First-principles data

When a hafnium substitutional on silicon in beta-Si3N4 (defect conc. 1E20/cm³, charge 0) is calculated with r2SCAN + T-matrix and Boltzmann transport (remark: this method missed its lab check; this method makes the pure crystal's conductivity far too high), the mean phonon-defect scattering rate at 2 THz (mass perturbation only) is 6.0 ns⁻¹, the mean phonon-defect scattering rate at 3 THz (mass perturbation only) is 79 ns⁻¹, the mean phonon-defect scattering rate at 4 THz (mass perturbation only) is 350 ns⁻¹, the mean phonon-defect scattering rate at 6 THz (mass perturbation only) is 150 ns⁻¹, the mean phonon-defect scattering rate at 8 THz (mass perturbation only) is 84 ns⁻¹ and the mean phonon-defect scattering rate at 12 THz (mass perturbation only) is 71 ns⁻¹.